EuLi2GeS4 (I-42m, tetragonal) | r2SCAN+U, with Eu²⁺ and U = 5 eV | E_g (r2SCAN+U, 4f electrons included): 2.15 eV
Eu2HIF2 (P-3m1, trigonal) | r2SCAN+U, with Eu²⁺ and U = 5 eV | E_g (r2SCAN+U, 4f electrons included): 3.32 eV
ReEu2H7 (Fmm2, orthorhombic) | r2SCAN+U, with Eu²⁺ and U = 5 eV | E_g (r2SCAN+U, 4f electrons included): 1.66 eV
EuTa2O6 (P4/mmm) | r2SCAN+U, with Eu²⁺ and U = 5 eV | E_g (r2SCAN+U, 4f electrons included): 0.56 eV